Calculated properties

rev-vdW-DF2 predicts that SrSb₃ in C2/m (remark: doubtful: it includes the strain energy of another functional's geometry) has an E_f of -0.4 eV atom⁻¹.
evGW0@r2SCAN predicts that BaCN2 in R-3m (-0.5% biaxial strain in the (0001) plane) has a calculated direct band gap of 5.837 eV.
HSE06 predicts that LaZnGa in Imm2 has a DOS within ~0.2 eV of EF of 0.407 states/eV per atom.
PBEsol gives ScInAl₂N₄ in P4̄m2 ((100) biaxial strain, ε = +2.4%) (remark: without LO-TO splitting) a highest optical phonon frequency at Γ of 715 cm⁻¹.